Formula & Theory & Remark & Result \\
\hline
B for Si in plane 4 (site 2, with 4 Si as neighbours) at a contact of amorphous Ti0.50Si0.50 on Si, sample 26 & r2SCAN (our DFT code, unrelaxed, k points: 4) & - & segregation energy from the bulk -0.69 eV; shift of the electron barrier 0.584 eV \\
a-Ti0.50(Si,Ge)0.50/Si0.5Ge0.5 contact sample #13 with Ga_Ge at film site #1 (5 Ti + 1 Ge coordination) & a tunnelling model on HSE06+SOC & - & log10 of the contact resistivity in Ω cm² -8.70 \\
a (11-22) grain boundary in Ru with C in hole 3 & r2SCAN & - & segregation energy per defect 0.0800 eV; boundary energy 0.84 J/m²; excess volume 0.416 Å \\
O/Ru/Rh/Ru(0001) & the mean of r2SCAN and BEEF-vdW & - & O adsorption energy at 1/4 ML -2.89 eV; O adsorption energy from 1/4 to 1/2 ML -2.46 eV; O adsorption energy from 1/2 to 1 ML -1.77 eV; change in work function at 1/4 ML 0.24 eV; upright O vibration at 1/4 ML 475 cm⁻¹; energy of swapping the top two layers under oxygen 0.065 eV/atom \\
B hopping along Si²⁺-O-Si⁴⁺ at a Si(001)/SiO2 interface, model B (across 22: Si-O-Si 151°) with charge +1 & r2SCAN (VASP, on a learned potential's structure) & - & migration barrier 1.80 eV \\
Ru (10-12) grain boundary with C at interstitial site 3 and substitutional S at the tight site & HSE06 (our DFT code, on a learned potential's structure, mesh ang: 24) & - & segregation energy per defect -1.00 eV \\
oxygen on Cu(111) at +5% strain & r2SCAN (our DFT code, four layers) & - & O adsorption energy at 1/4 ML -2.01 eV \\
Σ = 7 (123) boundary in Mo with Cl inserted into interstice 1 & r2SCAN (CP2K, on a learned potential's structure, mesh ang: 28, transmission mesh ang: 130) & - & specific resistance 1.192 fΩ m² \\
Rh Σ9(221) grain boundary with B, N and S at interstitial sites 1, 2 and 3 respectively & r2SCAN & - & excess volume 1.32 Å; specific resistance 0.823 fΩ m² \\
O migration along Si³⁺–AlH–Ge (AlH substituting for O and Ge for Si³⁺) in model D of the Si(110)/SiO2 interface (crossing 22, Si–O–Si angle 145°) & HSE06 (CP2K, on relaxed structures) & - & energy change in the hop 1.62 eV \\
Σ13(134) W grain boundary with H at interstitial site 2 & r2SCAN (our DFT code, on a learned potential's structure, grain ang: 15, mesh ang: 45, relaxed ang: 11) & - & segregation energy per defect -0.96 eV; boundary energy 1.96 J/m² \\
O* on +5%-strained Cu_ML/Pd/Cu(111) & r2SCAN (our DFT code, four layers) & - & O adsorption energy at 1/4 ML -2.26 eV \\
sample 3 of the contact of amorphous Ni0.50Ge0.50 on germanium with Ge replaced by P at plane 2, site 1 (4 Ge neighbours) & HSE06+SOC & - & segregation energy from the bulk -0.86 eV; shift of the electron barrier -0.378 eV \\
phosphorus jump along O–Si(IV)–CH2, with the CH2 group replacing oxygen, at the interface between Si(111) and SiO2 (site 36 of model A, Si–O–Si angles of 159° and 132°) & HSE06 (CP2K, on relaxed structures) & - & energy change in the hop 0.03 eV \\
O-C-O migration pathway of Ge at the Si(110)–SiO2 boundary with C in place of Si⁴⁺ and +4.0% applied strain (structural model C, 136° and 130° Si-O-Si angles around site 12) & HSE06 & the structure didn't stay intact & migration barrier 2.82 eV \\
sample 3 of the contact of amorphous Mo0.33Si0.67 on silicon with Si replaced by Sn at plane 4, site 1 (4 Si neighbours) & HSE06+SOC & - & segregation energy from the bulk 0.32 eV; shift of the electron barrier -0.062 eV \\
the insertion of SiH(SiH3) into H3Si-PH2 & CCSD(T) at the basis limit & - & binding energy of the complex 113.77 kJ/mol; insertion barrier -31.86 kJ/mol; reaction energy -234.45 kJ/mol \\
sample 2 of Si0.5Ge0.5 contacted by amorphous Ti0.33(Si,Ge)0.67 with the Si atom at site 1 of plane 1 (adjacent to 2 Ge and 2 Si) replaced by B & r2SCAN & - & volume added by the dopant -10.1 Å³; energy left once the dopant is taken out -0.00087 eV; volume change left once the dopant is taken out, in size 0.12 Å³ \\
Σ = 3 (111) boundary in elemental molybdenum & r2SCAN (our DFT code, on a learned potential's structure, mesh ang: 28, transmission mesh ang: 130) & - & specific resistance 0.755 fΩ m² \\
S-doped Σ3(111) Cu grain boundary (dopant on the compressed Cu site, large-volume Cu site vacant, 3-fold supercell) & LDA (CP2K, on a learned potential's structure, mesh ang: 28, transmission mesh ang: 130) & - & specific resistance 0.869 fΩ m² \\
O2 on Rh(1 ML)/Pt(111) with 3/4 ML O* & the mean of r2SCAN and BEEF-vdW & - & O2 dissociation barrier 0.48 eV; O2 dissociative adsorption energy -2.91 eV; work function before O2 arrives 6.63 eV \\
oxygen adsorbed on Ti(0001) after dosing 1000 L O2 at 250 K & r2SCAN (VASP) & - & adsorption energy of the last O atoms -4.74 eV; mean O adsorption energy -5.74 eV \\
Σ9(114) W grain boundary with O segregated to interstitial position 1 in a supercell of 2 GB unit cells & r2SCAN (our DFT code, on a learned potential's structure, mesh ang: 32, spin orbit: True) & - & segregation energy per defect -2.63 eV; boundary energy 1.66 J/m² \\
second variant of the Σ27(552) boundary in molybdenum with one nitrogen atom segregated to interstitial position 2 and another replacing the host atom at the large-volume site & r2SCAN (our DFT code, on a learned potential's structure, mesh ang: 28, transmission mesh ang: 130) & - & specific resistance 1.046 fΩ m² \\